Simulation summary

MACE-MPA-0 (machine-learned potential) run on RbNa2Au3Bi2 (R-3m, No. 166), cesium dopant on a rubidium site, 1/4 substitution finished: energy of substitution = 0.05 eV
MACE-MPA-0 (machine-learned potential) run on ordered Ge0.75Si0.25 (P21/m, No. 11), antimony dopant on a germanium site (site 4 of 6), 1/24 substitution finished: energy of substitution = 0.41 eV
hybrid DFT (HSE06) run on HgGeF6 (R-3, No. 148), silver dopant on a mercury site, 1/4 substitution (remark: doubtful: it includes the strain energy of another functional's geometry) finished: energy of substitution = 1.40 eV
HSE06+D3(BJ) run on 1T-SnSe2 (P-3m1), Bi substituting for Se, 1 in 18 (remark: doubtful: it includes the strain energy of another functional's geometry) finished: energy of substitution = 2.01 eV